| crystal | symmetry | method | result |
|---|---|---|---|
| MgCu2-type GdRu<sub>2</sub> | - | DFT (r2SCAN) | main component V<sub>zz</sub> of the EFG tensor at Gd 0.00 ×10²¹ V/m²; main component V<sub>zz</sub> of the EFG tensor at Ru -5.46 ×10²¹ V/m²; electric field gradient asymmetry η at the ruthenium nucleus 0.00; Ru NQCC (absolute value) 60.7 MHz; highest pure quadrupole resonance frequency of ruthenium 18.2 MHz |
| Sr2AgGe | P21/m | DFT (r2SCAN) | C44 24.5 GPa; C55 16.3 GPa; C66 21.4 GPa; C15 -0.1 GPa; C25 0.7 GPa; C35 -1.1 GPa |
| K<sub>3</sub>Sr<sub>2</sub>WO<sub>6</sub> | P-1, #2 | r²SCAN+U | hull distance 59 meV atom⁻¹; theoretical density 4.86 g cm⁻³ |
| MgSn<sub>2</sub>F<sub>6</sub> | P2<sub>1</sub>/c, #14 | hybrid DFT (HSE06) | calculated direct band gap 5.34 eV; calculated band gap including spin-orbit coupling 5.18 eV; calculated spin-orbit-corrected direct band-gap energy 5.29 eV |